Q: What does r2SCAN+D3(BJ) give for a sheet of BiTeSe4 in P2/m (2 layers)?
A: The cleaving energy is 0.39 J m⁻².

Task: estimate the r2SCAN+D3(BJ) result for a 2D slab of VTaCSe$_2$ in P3m1, trigonal (2 layers).
Answer: cleaving energy 0.56 J m⁻²

Q: What does LDA give for a sheet of CaTlTeI in R3m (3 layers)?
A: The cleaving energy is 0.60 J m⁻².

Task: estimate the rVV10 result for a sheet of WO2Cl2 in Cc (3 layers).
Answer: cleaving energy 0.23 J m⁻²